Computed values

Formula & Space group & Case & Theory & Remark & Result \\
\hline
A15 Zr3Sn & - & - & HSE06 & - & average DOS within approximately ±0.2 eV of the Fermi level 1.130 states/eV per atom; isotropic shear modulus μ (Hill approximation) 39.04 GPa; VRH Young's modulus 104.5 GPa; c11 190.3 GPa; c12 66.68 GPa; c44 28.45 GPa \\
tetragonal V2MnAl & P42/mmc & with the lattice vectors of V2MoAl & LAK & - & average DOS within approximately ±0.2 eV of the Fermi level 0.587 states/eV per atom \\
orthorhombic Zr3SiO & Cmcm & - & PBEsol & - & average DOS within approximately ±0.2 eV of the Fermi level 0.382 states/eV per atom \\
tetragonal CdCo2AsP & I4mm & - & PBEsol & - & average DOS within approximately ±0.2 eV of the Fermi level 0.662 states/eV per atom; degree of spin polarisation around E_F -8.35 %; largest on-site spin moment 0.220 μ_B \\
orthorhombic BaZnGa2 & Cmcm & - & r²SCAN+SOC & - & average DOS within approximately ±0.2 eV of the Fermi level 0.302 states/eV per atom \\
tetragonal Ba2Pt4CuGe3 & P-4m2 & with the lattice vectors of Ba2Au4CuGe3 & PBEsol & - & average DOS within approximately ±0.2 eV of the Fermi level 0.580 states/eV per atom \\
cubic Li2ScRuO6 & Fm-3m & - & MS0 & - & average DOS within approximately ±0.2 eV of the Fermi level 0.328 states/eV per atom \\
tetragonal BaSrCo4C4 & I422 & - & HSE06 & - & average DOS within approximately ±0.2 eV of the Fermi level 0.292 states/eV per atom \\
tetragonal Sc2Ir3PdSi4 & P-4m2 & with the lattice vectors of La2Ir3PdSi4 & PBEsol & - & average DOS within approximately ±0.2 eV of the Fermi level 0.554 states/eV per atom; isotropic shear modulus μ (Hill approximation) 27.73 GPa; VRH Young's modulus 76.64 GPa; c11 154.2 GPa; c12 61.79 GPa; c13 95.64 GPa \\
Ti4MoCo & Cmmm & - & HISS+SOC & - & average DOS within approximately ±0.2 eV of the Fermi level 0.849 states/eV per atom \\
FeRhPdMn & I-4m2 & at 9 GPa & LDA & - & average DOS within approximately ±0.2 eV of the Fermi level 0.946 states/eV per atom; Fermi-surface average of v_F 2.683 10⁵ m/s; largest on-site spin moment 2.756 μ_B \\
tetragonal MnNiGa4 & P4/mmm & with the lattice vectors of MnNiSi4 & LDA & - & average DOS within approximately ±0.2 eV of the Fermi level 0.457 states/eV per atom; degree of spin polarisation around E_F -20.59 %; largest on-site spin moment 1.705 μ_B \\
cubic ScIrCoGe & F-43m & external pressure of 20 GPa & r2SCAN & - & average DOS within approximately ±0.2 eV of the Fermi level 0.263 states/eV per atom; Fermi-surface average of v_F 5.341 10⁵ m/s; degree of spin polarisation around E_F 90.76 %; largest on-site spin moment 1.174 μ_B \\
monoclinic Co3NiAl2 & Cm & (100) plane strained biaxially by +1.6%, remaining dimensions unchanged & r2SCAN & - & average DOS within approximately ±0.2 eV of the Fermi level 0.598 states/eV per atom; degree of spin polarisation around E_F -41.70 %; largest on-site spin moment 1.681 μ_B; strain energy E_s 5.374 meV per atom; average in-plane normal stress (+ tensile, − compressive) 4.621 GPa \\
rhombohedral Sc4CoZnAlGa & R3m & - & r2SCAN & - & average DOS within approximately ±0.2 eV of the Fermi level 0.432 states/eV per atom; degree of spin polarisation around E_F 4.09 %; largest on-site spin moment 1.678 μ_B \\
monoclinic Ca2N2Br & C2/c & -1% (010) biaxial strain & r2SCAN & doubtful: the average over energy may be far from the value at the Fermi level itself, and can even change the other way & average DOS within approximately ±0.2 eV of the Fermi level 0.332 states/eV per atom \\
PbO2 & Fm-3m & - & HSE06 & - & average DOS within approximately ±0.2 eV of the Fermi level 0.181 states/eV per atom; Fermi-surface average of v_F 2.132 10⁵ m/s \\
tetragonal PtZn3 & I4/mmm & - & r²SCAN+SOC & - & average DOS within approximately ±0.2 eV of the Fermi level 0.216 states/eV per atom; Fermi-surface average of v_F 9.809 10⁵ m/s \\
Nb2Cu & P63/mmc & at 20 GPa & WC & - & average DOS within approximately ±0.2 eV of the Fermi level 0.843 states/eV per atom \\
rhombohedral ScZr2Rh4Zn & R-3m & +3% (11-20) biaxial strain & LDA & - & average DOS within approximately ±0.2 eV of the Fermi level 0.561 states/eV per atom \\
CrGa2S4 & P-3m1 & - & r²SCAN+rVV10 & - & average DOS within approximately ±0.2 eV of the Fermi level 0.520 states/eV per atom; degree of spin polarisation around E_F 76.83 %; largest on-site spin moment 3.497 μ_B \\
rhombohedral ZnGeAs2 & R3m & - & PBEsol & - & average DOS within approximately ±0.2 eV of the Fermi level 0.163 states/eV per atom; Fermi-surface average of v_F 4.532 10⁵ m/s \\
monoclinic HfZrTiTe6 & Cm & uniaxial strain ∥ [010]: +1% & HSE06+D3(BJ) & - & average DOS within approximately ±0.2 eV of the Fermi level 0.169 states/eV per atom \\
tetragonal YSc2InC & P4/mmm & - & mBEEF & - & average DOS within approximately ±0.2 eV of the Fermi level 0.139 states/eV per atom \\